[HSE06@PBE] Mg2HgS2Se (space group Cm): calculated Eg^dir = 2.659 eV
[GFN1-xTB (tight binding)] ZrTi3O8 (space group C222, no. 21), +2.4% isotropic strain within the (010) plane (remark: doubtful): orientationally averaged effective hole mass (harmonic average) = 2.497 mₑ
[PW91] Sr2TiPbO6 (space group P4/mmm, no. 123): calculated Eg^dir = 0.772 eV
[HSE06@PBE] rutile GeO2: calculated electronic band gap = 3.42 eV [experimental value: band gap 4.68 eV (rutile)]
[PBEsol] SiO2 (space group Fd-3m, no. 227), ε = +3.6% along [001], all other strain components zero: me* = 0.57 mₑ [experimental value: SiO2 (amorphous): electron mass 0.5 m_e (film, tunnelling effective mass, thermally grown thin oxide, Fowler-Nordheim tunnelling)]
[LDA] Ti2VS4Se2 (space group P3m1, no. 156), -2% isotropic strain within the (0001) plane: DOS near EF (about ±0.2 eV) = 0.522 states/eV per atom, largest local magnetic moment (spin contribution) = 0.001 Bohr magnetons, spin polarisation near the Fermi level = 0.70 %
[r²SCAN] C15 YAl2, at 1 gigapascals: volume = 19.9 Å^3/atom
[PBEsol] Zr2S2SeTe, 2D sheet: workfunction = 5.01 eV